Calculated properties

* chalcopyrite CdGeAs2 (I-42d): r2SCAN+rVV10 with the gap of HSE06, with independent particles optical constant k of the film at 365 nm 1.53, film n at 365 nm 3.55
* Hf2N (P42/mnm): r2SCAN, with independent particles optical constant k of the film at 365 nm 2.00, film n at 365 nm 2.59
* LiNi2O4 (I4_1/amd): r2SCAN+U, with independent particles optical constant k of the film at 365 nm 1.48, film n at 365 nm 2.62
* YTaB4 (Pbam): r2SCAN, with independent particles optical constant k of the film at 365 nm 2.30, film n at 365 nm 2.79